PBEsol run on NaCl-type columbium carbide, on the lattice of NbN finished: K_0 = 391 GPa; vs expt.: unstrained NbC (Fm-3m): bulk modulus 320 GPa (298 K, isothermal)
PBE0@PBE run on ordered YBiSe1.5Te1.5 (Cm, monoclinic), -4.5% biaxial strain in the (100) plane finished: calculated electronic band gap = 2.0 eV